Simulation summary

## TaN–monoclinic HfO2–TaN junction with all three layers (001)-oriented, Ta atom (bonded to 6 N at 2.17 to 2.38 Å and 1 Ta at 2.82 Å; 4.3 Å into the electrode from the electrode's outer plane) in a stack
LAK ΔSCF on r2SCAN geometries results
remark: atoms' shifts narrowly missed their lab check; one small model of the interface; the stack has a lower, rebuilt form
Ta 4f XPS binding energy difference (solid vs. Fermi level minus gas-phase TaF5 vs. vacuum level): -11.85 eV
Ta 4f chemical shift from the mean binding energy in the electrode interior: 0.02 eV